## B1 LiCl
GW (G0W0 from PBE) results
computed energy gap: 9.20 eV
experiment: band gap 9.3 eV (NaCl structure)

## body-centered cubic Na, under +4.5% shear between [110] and [001]
PBEsol results
computed energy gap: 0.00 eV
experiment: unstrained Na (bcc, Im-3m): band gap 0 eV (a metal, no gap)

## cubic Laves phase ZrW2, -0.5% equibiaxial strain in (110)
PBE results
computed energy gap: 0.00 eV
experiment: unstrained ZrW2 (Fd-3m): band gap 0 eV (a metal, no gap)

## Ga3P2As (space group I-4m2, no. 119)
GW (G0W0 from PBE) results
computed energy gap: 1.97 eV

## CsCl-type MgAg, keeping the MgHg lattice
PBEsol+D3(BJ) results
computed energy gap: 0.00 eV
experiment: unstrained MgAg (Pm-3m): band gap 0 eV (metallic, no gap)

## Li3Sb (space group Fm-3m, no. 225)
GW (G0W0 from PBE) results
computed energy gap: 1.40 eV
experiment: band gap 1.25 eV (β)

## antifluorite Na2Se, at p = 0.5 GPa
LDA results
computed energy gap: 2.10 eV

## AlB2-type ScB2
optB88-vdW results
computed energy gap: 0.00 eV
experiment: band gap 0 eV (a metal, no gap)

## rock-salt SrO (space group Fm-3m, no. 225), at p = 12 GPa
r²SCAN+D3(BJ) results
computed energy gap: 3.77 eV
experiment: SrO (Fm-3m) at ambient pressure: band gap 5.8 eV

## GaBP2 (space group P-4m2, no. 115), +1% equibiaxial strain in (001)
HSE06@PBE results
computed energy gap: 1.17 eV

## body-centered cubic Sr
PBE+D3 results
computed energy gap: 0.00 eV
experiment: Sr (phase not stated): band gap 0 eV (metallic, no gap)

## zinc-blende CdTe (space group F-43m), +1% biaxial strain in the (001) plane
PBEsol results
computed energy gap: 0.58 eV
experiment: unstrained CdTe (cubic, F-43m): band gap 1.44 eV (direct)